Crystal; Symmetry; Case; Method; Remark; Conduction band minimum below the vacuum level [eV]
KBrF6(11-20); R-3m, #166; 3.8 Å film; r2SCAN+rVV10; -; 4.54
K2SCl4Br2(101); I4/m, #87; 22.7 Å film; MS1; -; 4.05
Zr3S2Se4; C2/m, #12; atomically thin sheet, 2 layers; vdW-DF; -; 5.19
BiSbSe3; Pmn2_1, #31; atomically thin sheet, 1 layer; r2SCAN+D4; doubtful; 4.30